Lu3Y5O12 (P1) was studied in r²SCAN, where its bulk modulus equals 155 GPa.

Within r²SCAN, hexagonal Co6ZrGe6 (P6/mmm) is found to have a bulk modulus of 189 GPa.

Within r²SCAN, rhombohedral Au2AgRhBa6 (R3) is found to have a bulk modulus of 19 GPa.

C5H4NO3PSn (P21/c) was studied in r2SCAN+rVV10, where its bulk modulus equals 6 GPa.